Simulation summary

Compound  Space group  Theory  Volume [Å³/atom]
ReIr3  P63/mmc  GGA-PBEsol  14.1